Within r2SCAN+rVV10, rhombohedral SrCaO₂ (R-3m, no. 166) is found to have a binding energy EB of the indirect exciton screened by both electronic and ionic polarisation of 0.1138 eV, a lowest exciton binding energy including phonon screening of 0.1138 eV, a phonon-screened radius of the lowest exciton of 6.3 Å, a relative decrease in lowest-exciton binding energy from ionic screening of 69 % and a phonon energy at which the cumulative ionic screening reaches 90% of its total of 65 meV.

Within r2SCAN+rVV10, cubic PbI₂ (Fd-3m, no. 227) is found to have a binding energy EB of the indirect exciton screened by both electronic and ionic polarisation of 0.0838 eV, a lowest exciton binding energy including phonon screening of 0.0838 eV, a phonon-screened radius of the lowest exciton of 8.9 Å, a phonon energy at which the cumulative ionic screening reaches 90% of its total of 15 meV and a relative decrease in lowest-exciton binding energy from ionic screening of 47 %.